the reaction CH2CHCHCO* → CHCHCHCO* + H* on Ru(0001)
functional: rev-vdW-DF2
breaking C-H bond distance at the TS: 1.45 angstrom
magnitude of the TS imaginary frequency with the slab atoms held fixed: 769 1/cm
net Bader charge on the adsorbate in the activated complex: -0.92 e
zero-point vibrational energy correction to the forward reaction barrier: -0.16 eV

*CH2C(O)CHC(CH2)O → *CH2C(O)CHC(CH)O + *H over Mo(321)
functional: rev-vdW-DF2
breaking C-H bond distance at the TS: 1.56 angstrom
magnitude of the TS imaginary frequency with the slab atoms held fixed: 1053 1/cm
net Bader charge on the adsorbate in the activated complex: -2.36 e
zero-point vibrational energy correction to the forward reaction barrier: -0.18 eV